Computed values

At the r²SCAN+rVV10 level, HfZrSe3S3 (space group Pm) shows a calculated band gap of 0.8 eV.
At the r²SCAN+rVV10 level, MgTaC2O5 (space group C2/m) shows a net moment of 0.0 μB per atom.
According to hybrid DFT (HSE06), KMgCl3 (space group Pm-3m, no. 221) has an energy of formation of -2.0 eV per atom.
According to DFT (r2SCAN), zircon-type LuVO4 (space group I41/amd, no. 141) has an electronic permittivity by r2SCAN of 4.14.
According to DFT (r2SCAN), NaAcO2 (space group I41/amd, no. 141) (remark: without LO-TO splitting) has a top optical phonon of 356 cm⁻¹.
At the DFT (r2SCAN) level, SrCaNi2P2 (space group P-6m2, no. 187) shows a volume of 19 Å³ per atom.
At the r²SCAN+rVV10 level, Mn2Cr2Te5 (space group R-3m, no. 166) shows an energy of formation of -0.5 eV per atom.
According to DFT (r2SCAN), LaPtGe (space group I41md) has an energy of formation of -1.2 eV per atom.